Computed values

When W3Ta4 (I4/mmm, No. 139) is calculated with r2SCAN, the ΔEf is -0.09 eV/atom.

When PtMg6O8 (Pmmm, No. 47) is calculated with r2SCAN, the ΔEf is -2.48 eV/atom.

We ran PBE on OsW2B (P2_12_12_1, No. 19) and found that its ΔEf is -0.16 eV/atom.

We ran r2SCAN+U on IrFeYO6 (P312, No. 149) and found that its ΔEf is -1.94 eV/atom.